{"compound": "orthorhombic Hf2TiNb4N7", "space_group": "Imm2", "method": "PBEsol", "mean density of states in a window of roughly ±0.4 eV centred on E_F [states/eV per atom]": 0.419}